{"formula": "titanium cobalt palladium silicide (TiCo2PdSi5)", "sg": "P3m1", "xc": "MS-PBEl", "remark": "doubtful: it includes the strain energy of another functional's geometry", "heat of formation [eV per atom]": -0.40}
{"formula": "platinum vanadium selenide (PtV2Se6)", "sg": "C2/m", "case": "moments aligned ferromagnetically", "xc": "rev-vdW-DF2", "heat of formation [eV per atom]": -0.57}
{"formula": "AgInPb5", "sg": "P4/mmm", "xc": "HSE06", "heat of formation [eV per atom]": 0.09}
{"formula": "Co-Ir compound Co5Ir2", "sg": "C2/m", "xc": "PET-OMat-S (machine-learned potential)", "heat of formation [eV per atom]": 0.04}
{"formula": "Ni-Cu compound Ni7Cu2", "sg": "P-31m", "xc": "LDA", "remark": "doubtful: it includes the strain energy of another functional's geometry", "heat of formation [eV per atom]": 0.03}
{"formula": "zirconium aluminum oxide (Zr3AlO)", "sg": "Cmcm", "xc": "r2SCAN", "heat of formation [eV per atom]": -1.43}
{"formula": "Lu4Sn3GeO14", "sg": "R-3m", "xc": "MACE-MPA-0 (machine-learned potential)", "heat of formation [eV per atom]": -2.77}
{"formula": "ZnSiO3 (zinc metasilicate)", "sg": "R32", "xc": "r2SCAN", "heat of formation [eV per atom]": -2.29, "observed": "ZnSiO3 (phase not stated): formation enthalpy = -1260 kJ/mol (298 K)"}
{"formula": "Sn2N2Se", "sg": "P63/mmc", "xc": "LDA", "heat of formation [eV per atom]": -0.06}
{"formula": "rhodium aluminum silicide (Rh3Al3Si)", "sg": "R-3m", "xc": "PBEsol", "heat of formation [eV per atom]": -0.81}
{"formula": "YCoAlGa", "sg": "Cmc21", "xc": "TM", "remark": "doubtful: it includes the strain energy of another functional's geometry", "heat of formation [eV per atom]": -0.55}
{"formula": "HfAuSiAs", "sg": "P4/nmm", "xc": "SOGGA", "heat of formation [eV per atom]": -0.51}
{"formula": "SnPTe3", "sg": "R-3", "xc": "SevenNet-l3i5 (machine-learned potential)", "remark": "doubtful: it includes the strain energy of another functional's geometry", "heat of formation [eV per atom]": 0.07}
{"formula": "hafnium antimonide (HfSb)", "sg": "P63/mmc", "xc": "PBEsol", "heat of formation [eV per atom]": -0.48}
{"formula": "Hf2W", "sg": "C2/m", "xc": "HSE06", "heat of formation [eV per atom]": 0.10}
{"formula": "Ag2ZnBr2I2", "sg": "P1", "xc": "PET-MAD-S 1.6 (machine-learned potential)", "heat of formation [eV per atom]": -0.71}